Computed values

Formula & Case & Method & Remark & Result \\
\hline
CCO(ads) → C2(ads) + O(ads) on the Ir(100) surface & - & optB88-vdW//rev-vdW-DF2 & not checked against measurements & ΔE$_{rxn}$ (species adsorbed separately) 0.93 eV \\
SiFI3(ads) → SiFI2(ads) + I(ads) on C54-TiSi2(131) (Si/Ti termination, a < b < c) & - & r2SCAN+rVV10//rev-vdW-DF2 & not checked against measurements; an adsorbate has partly split; close to its periodic image, so may depend on the cell's size & ΔE$_{rxn}$ (species adsorbed separately) -1.42 eV \\
the reaction Al(acac)(CH3)2* → Al(acac)(CH3)* + CH3* on Cu(111) & acac: acetylacetonate & RPBE//rev-vdW-DF2 & this method puts whole depositions too far uphill & ΔE$_{rxn}$ (species adsorbed separately) 0.40 eV \\
SiH$_3$Cl* → SiH$_2$Cl* + H* on the Si-terminated CoSi$_2$(111) surface with 0.7 iPr-DAD/nm² preadsorbed & 1.49 nm² cell, iPr-dad: 1,4-diisopropyl-1,4-diazabutadiene & r2SCAN+rVV10//rev-vdW-DF2 & not checked against measurements & ΔE$_{rxn}$ (species adsorbed separately) -1.41 eV \\
otherwise H-covered Si(001)-2×1 & reaction Ge2H5* + H* → GeH2* + GeH4(g) (elimination from an adsorbed fragment; the group's GeH3 leaves with the other site's H, and its Ge atom bonds to that site) at the two atoms of one dimer (Ge-Ge2H5 and Ge-H), 2.36 nm² cell & HSE06-D3(BJ)//r2SCAN+rVV10 & not checked against measurements; other bonds change too & energy of the separated products relative to the initial state 1.71 eV; reaction energy to the adsorbed products, before desorption 1.38 eV; energy required to desorb the gaseous product 0.34 eV \\
hydroxyl-covered (0001) face of hexagonal La$_2$O$_3$ with an areal density of 10.0 OH nm⁻² & reaction OH* + NH3 → NH2* + H2O (surface group's replacement), 1.20 nm² simulation cell & RPBE//r2SCAN+rVV10 & not checked against measurements; the product isn't quite the equation's & energy of the separated products relative to the separated reactants 1.35 eV; reaction energy from separated reactants to adsorbed products, before desorption 1.15 eV; ΔE$_{des}$ of the gaseous product 0.20 eV \\
CH$_3$CH(CH$_3$)NC(CH$_2$)NC(CH$_3$)CH$_3$* → CH$_3$CH(CH$_3$)NC(CH$_2$)NC(CH$_2$)CH$_3$* + H* on Al/Cu-terminated η2-CuAl(001) (axes b < c < a) & - & r2SCAN+rVV10//rev-vdW-DF2 & not checked against measurements & ΔE$_{rxn}$ (species adsorbed separately) -0.31 eV \\
bond cleavage in Al(CH$_3$)$_3$* yielding Al(CH$_3$)$_2$* and CH$_3$* on the Al-terminated θ-CuAl$_2$(001) facet with a pre-existing I adlayer of 6.8 atoms per nm² & periodic surface cell of 1.46 square nanometres & rev-vdW-DF2 & this method puts whole depositions too far uphill; the surface itself rearranges & ΔE$_{rxn}$ (species adsorbed separately) -0.03 eV \\